DFT results

r2SCAN predicts that CaPdAgGe2 (I-4m2, No. 119) has a L* value of 73, a CIELAB a* (+ red, − green) of 7, a b* (CIELAB color) of 9 and a C*_ab of 11. r2SCAN gives HfZrMnRh (P4mm, No. 99) a L* value of 76, a CIELAB a* (+ red, − green) of 2, a b* (CIELAB color) of -4 and a C*_ab of 4. r2SCAN predicts that Sc6SiP2S3 (C2/m) has a L* value of 66, a CIELAB a* (+ red, − green) of 0.00, a b* (CIELAB color) of 3 and a C*_ab of 3. r2SCAN gives NbFe4Pt (F-43m, No. 216) a L* value of 81, a CIELAB a* (+ red, − green) of 0.00, a b* (CIELAB color) of 2 and a C*_ab of 2. r2SCAN gives PtRh5Se8 (F-43m) a L* value of 75, a CIELAB a* (+ red, − green) of -2, a b* (CIELAB color) of 3 and a C*_ab of 3. r2SCAN gives Zr2PdSb3 (P-4m2) a L* value of 73, a CIELAB a* (+ red, − green) of 4, a b* (CIELAB color) of 1 and a C*_ab of 4. r2SCAN predicts that PaCoGeH (P-6m2, No. 187) has a L* value of 78, a CIELAB a* (+ red, − green) of 2, a b* (CIELAB color) of 4 and a C*_ab of 4. r2SCAN gives La3Rh7Sb4 (C2/m) a L* value of 76, a CIELAB a* (+ red, − green) of 0.00, a b* (CIELAB color) of 5 and a C*_ab of 5. r2SCAN predicts that Fe4Pt5Au (P4/mmm, No. 123) has a L* value of 82, a CIELAB a* (+ red, − green) of -1, a b* (CIELAB color) of 1 and a C*_ab of 2. r2SCAN gives MoPd12Zn3 (P4/mmm, No. 123) a L* value of 82, a CIELAB a* (+ red, − green) of 3, a b* (CIELAB color) of -1 and a C*_ab of 3. r2SCAN gives Y2ZrIr3 (P-3m1, No. 164) a L* value of 72, a CIELAB a* (+ red, − green) of 5, a b* (CIELAB color) of 8 and a C*_ab of 10. r2SCAN predicts that YZnAl2 (Cmcm, No. 63) has a L* value of 81, a CIELAB a* (+ red, − green) of 0.00, a b* (CIELAB color) of -1 and a C*_ab of 1.